First-principles data

When Li₃LaAs₂ (10-10) [#164] (thickness t = 18.7 Å) is calculated with AM05 (remark: doubtful: it includes the strain energy of another functional's geometry), the specific surface energy is 1.19 J m-2. When the (110) surface of Zr5VRu4 [P4/mmm] (9.1 Å film) is calculated with HSE06 hybrid DFT (remark: doubtful: it includes the strain energy of another functional's geometry), the specific surface energy is 1.96 J m-2. We ran HISS+SOC on NiYb (010) [#62] (thickness t = 5.8 Å) (remark: doubtful: it includes the strain energy of another functional's geometry) and found that its specific surface energy is 0.99 J m-2. We ran HSEsol on BaNi₂Ga₂ (100) [#139] (thickness t = 6.2 Å) (remark: doubtful: it includes the strain energy of another functional's geometry) and found that its specific surface energy is 0.97 J m-2. When CoPd₂ (001) [#71] (thickness t = 4.0 Å) is calculated with PBEsol+SOC, the specific surface energy is 2.12 J m-2. When the (11-20) surface of CaYSeS [R3m] (5.9 Å film) is calculated with r²SCAN+rVV10, the specific surface energy is 1.18 J m-2. We ran SevenNet-0 (machine-learned potential) on CdGa₂HfO₆ (11-20) [#164] (thickness t = 6.8 Å) and found that its specific surface energy is 0.71 J m-2. When FePt₂Ni₂ (11-20) [#160] (thickness t = 9.3 Å) is calculated with DFT (PBEsol), the specific surface energy is 2.35 J m-2. We ran r2SCAN meta-GGA on MnTiF₆ (001) [#225] (thickness t = 11.9 Å) and found that its specific surface energy is 0.32 J m-2. When NiAlP (110) [#216] (thickness t = 3.8 Å) is calculated with MACE-MPA-0 (machine-learned potential), the specific surface energy is 1.06 J m-2. When Fe₃Ni (0001) [#166] (thickness t = 4.0 Å) is calculated with r²SCAN+rVV10, the specific surface energy is 2.94 J m-2. We ran HISS on Co₄ZnGa₃ (110) [#123] (thickness t = 4.0 Å) (remark: doubtful: it includes the strain energy of another functional's geometry) and found that its specific surface energy is 0.24 J m-2. When AuAg₂Sn (100) [#119] (thickness t = 8.6 Å) is calculated with DFT (PBEsol), the specific surface energy is 0.88 J m-2. When Ti₅AlPb₂ (100) [#140] (thickness t = 10.6 Å) is calculated with r²SCAN+SOC (remark: doubtful: it includes the strain energy of another functional's geometry), the specific surface energy is 1.53 J m-2. When the (10-10) surface of ScAgSn [P63mc] (7.9 Å film) is calculated with DFT-LDA (remark: doubtful: it includes the strain energy of another functional's geometry), the specific surface energy is 1.58 J m-2. When CoNi₄ (001) [#87] (thickness t = 3.5 Å) is calculated with r²SCAN+rVV10, the specific surface energy is 2.79 J m-2. We ran DFT-LDA on the (100) surface of Mg2ZrRh [I4/mmm] (10.7 Å film) (remark: doubtful: it includes the strain energy of another functional's geometry) and found that its specific surface energy is 1.52 J m-2. When the (10-10) surface of RuIr [P-3m1] (4.7 Å film) is calculated with optB88-vdW (remark: doubtful: it includes the strain energy of another functional's geometry), the specific surface energy is 2.86 J m-2. When MgMnSi (100) [#129] (thickness t = 9.5 Å) is calculated with HSEsol (remark: doubtful: it includes the strain energy of another functional's geometry), the specific surface energy is 1.34 J m-2. We ran HSE06 hybrid DFT on the (001) surface of alpha-TeVO4 [P21/c] (12.1 Å film) and found that its specific surface energy is 0.43 J m-2. When ZrIr₄Sn₆ (001) [#121] (thickness t = 4.8 Å) is calculated with DFT (PBEsol), the specific surface energy is 1.27 J m-2. When PtPd₃Cu₃ (0001) [#148] (thickness t = 8.7 Å) is calculated with SevenNet-l3i5 (machine-learned potential), the specific surface energy is 1.20 J m-2. We ran BEEF-vdW on the (10-10) surface of ZrNi2Si [P63/mmc] (6.8 Å film) (remark: doubtful: it includes the strain energy of another functional's geometry) and found that its specific surface energy is 2.48 J m-2. We ran HSE06 hybrid DFT on the (010) surface of Ba2SiO4 [P21/m] (5.7 Å film) and found that its specific surface energy is 0.51 J m-2. We ran HSE06 hybrid DFT on RhPtNiGa (110) [#216] (thickness t = 6.3 Å) (remark: doubtful: it includes the strain energy of another functional's geometry) and found that its specific surface energy is 1.18 J m-2. We ran MACE-MPA-0 (machine-learned potential) on Co₂Pt₄Ni₃ (100) [#12] (thickness t = 12.2 Å) and found that its specific surface energy is 2.11 J m-2. When the (11-20) surface of In2Al2N3P [P3m1] (6.8 Å film) is calculated with r2SCAN meta-GGA, the specific surface energy is 0.49 J m-2. We ran r2SCAN meta-GGA on orthorhombic Cu₃Ge (001) (thickness t = 4.5 Å) and found that its specific surface energy is 0.95 J m-2. We ran SevenNet-l3i5+D3(BJ) (machine-learned potential) on CaLaAgTe₃ (010) [#11] (thickness t = 8.7 Å) and found that its specific surface energy is 0.89 J m-2. When RbScO₂ (110) [#122] (thickness t = 6.3 Å) is calculated with DFT (PBEsol), the specific surface energy is 1.00 J m-2. When hexagonal K₃Bi (0001) [#194] (thickness t = 5.4 Å) is calculated with HSE06 hybrid DFT, the specific surface energy is 0.18 J m-2. We ran DFT (PBEsol) on CsNa₂H₂F (010) [#71] (thickness t = 9.2 Å) and found that its specific surface energy is 0.22 J m-2.